Calculated properties

Q: What does r2SCAN meta-GGA give for the silver gallium sulfide AgGa2S4 (P-42m, #111)?
A: The Ag atomic magnetic moment μ(Ag) is 0.05 μ_B and the S atomic magnetic moment μ(S) is 0.06 μ_B.

Q: What does r2SCAN meta-GGA give for Th6Mn23 intermetallic (Fm-3m, #225)?
A: The Th atomic magnetic moment μ(Th) is -0.17 μ_B.

Q: What does r2SCAN meta-GGA give for the lithium protactinium uranium sulfide Li3PaU3S8 (R-3m, #166)?
A: The Pa atomic magnetic moment μ(Pa) is 0.95 μ_B and the U atomic magnetic moment μ(U) is 2.50 μ_B.

Task: estimate the r2SCAN meta-GGA result for the yttrium palladium telluride Y4PdTe (Pnma, #62).
Answer: Pd atomic magnetic moment μ(Pd) 0.08 μ_B

Q: What does r2SCAN meta-GGA give for V2CoNiIr2Al2 (P-4m2)?
A: The V atomic magnetic moment μ(V) is 0.84 μ_B, the Co atomic magnetic moment μ(Co) is 1.62 μ_B and the Ni atomic magnetic moment μ(Ni) is 0.71 μ_B.

Q: What does r2SCAN meta-GGA give for Ag2CuP4O12 (C2/c, #15)?
A: The Cu atomic magnetic moment μ(Cu) is 0.74 μ_B.

Task: estimate the r2SCAN meta-GGA result for Tl2Fe2USe4 (C2/m).
Answer: Fe atomic magnetic moment μ(Fe) 3.10 μ_B and U atomic magnetic moment μ(U) -2.33 μ_B

Task: estimate the r2SCAN meta-GGA result for Fe2Pt9Cu (P4/mmm).
Answer: Fe atomic magnetic moment μ(Fe) 3.54 μ_B and Cu atomic magnetic moment μ(Cu) -0.05 μ_B